Calculated properties

According to transition-state theory on RPBE//r2SCAN+rVV10, the reaction SiCl2(g) + Cl* → SiCl3* (insertion in a surface bond) at a surface Si atom on Cl-passivated Si(110) (1.25 nm² cell) (remark: not checked against measurements; includes the strain of a crowded layer) has a log10 of the reaction rate per free site in s⁻¹ from the gas at 1 Torr and 400 °C of -14.1, a log10 of the reaction rate per free site in s⁻¹ from the gas at 1 Torr and 600 °C of -10.6, a log10 of the reaction rate per free site in s⁻¹ from the gas at 1 Torr and 800 °C of -8.4 and a log10 of the reaction rate per free site in s⁻¹ from the gas at 1 Torr and 1000 °C of -6.8.